Calculated properties

Task: estimate the DFT-LDA result for a neutral F interstitial in In4PAs3 [Pmm2] (32-atom cell).
Answer: greatest distance moved by any host atom 0.198 angstrom

Task: estimate the DFT (PBEsol) result for a neutral O vacancy defect (VO) in γ-Mg₂SiO₄ (simulation box of 28 atoms).
Answer: greatest distance moved by any host atom 0.092 angstrom

Q: What does r2SCAN+rVV10 give for neutral H in an interstitial position (Hᵢ) in TaMoSe₂Te₂ [P3m1] (simulation box of 24 atoms)?
A: The greatest distance moved by any host atom is 0.082 angstrom.

Q: What does DFT (PBE) give for neutral N in an interstitial position (Nᵢ) in rutile-type ZrO₂ [P4₂/mnm] (simulation box of 24 atoms)?
A: The greatest distance moved by any host atom is 0.723 angstrom.

Q: What does r2SCAN meta-GGA give for a neutral Kr interstitial in InGaN2 [I-42d] (32-atom cell)?
A: The greatest distance moved by any host atom is 1.467 angstrom.

Task: estimate the DFT (PBE) result for a neutral S self-interstitial (Sᵢ) in Au₂S [Pn3̄m] (simulation box of 24 atoms).
Answer: greatest distance moved by any host atom 0.547 angstrom

Q: What does DFT (PBE) give for neutral F in an interstitial position (Fᵢ) in TaNbO₅ [Pmm2] (simulation box of 28 atoms)?
A: The greatest distance moved by any host atom is 0.965 angstrom.

Task: estimate the DFT (PBEsol) result for neutral B in an interstitial position (Bᵢ) in L10 NiFe (simulation box of 32 atoms).
Answer: greatest distance moved by any host atom 0.147 angstrom